chalcopyrite copper indium ditelluride
functional: r2SCAN with spin-orbit coupling
single-axis share of the spin texture at the conduction band minimum in r²SCAN: 50 %
overall proportion of CBM spin polarization along one axis from r2SCAN: 50 %
valley splitting at the valence band maximum (r2SCAN): 0.000 meV